Q: What does r2SCAN on r2SCAN+rVV10 geometries give for a vacuum-separated HfO2 (101) slab containing 6 cation planes and constructed from the tetragonal structure (space group P42/nmc) (indexed on a 3.6 × 3.6 × 5.2 Å cell, bare, doped with 1 La for Hf and 1 F for O per 45 Å² cell, dopants in the outermost cation layer) (remark: not checked against measurements; the doped film is only metastable)?
A: The solution energy (taking up hexagonal La2O3 and HF and giving off monoclinic HfO2 and H2O) is -2.912 eV per La and the change on doping in the vacuum-level step (face near the dopants minus far face) is -0.49 eV.

Q: What does r2SCAN+rVV10 give for a vacuum-separated ZrO2 (101) slab containing 6 cation planes and constructed from the tetragonal structure (space group P42/nmc) (indexed on a 3.6 × 3.6 × 5.2 Å cell, bare, doped with 1 La for Zr and 1 interstitial H per 45 Å² cell, dopants in the outermost cation layer) (remark: not checked against measurements)?
A: The solution energy (taking up hexagonal La2O3 and H2O and giving off monoclinic ZrO2) is -2.275 eV per La and the change on doping in the vacuum-level step (face near the dopants minus far face) is -1.17 eV.

Task: estimate the r2SCAN+rVV10 result for an unsupported 6-cation-layer Hf0.5Zr0.5O2 (-111) slab cleaved from the monoclinic P21/c phase (Hf and Zr in alternate planes, bare, doped with 1 La for Hf and 1 interstitial H per 44 Å² cell, dopants in the second cation layer) (remark: not checked against measurements).
Answer: solution energy (taking up hexagonal La2O3 and H2O and giving off monoclinic HfO2) 0.795 eV per La and change on doping in the vacuum-level step (face near the dopants minus far face) 0.58 eV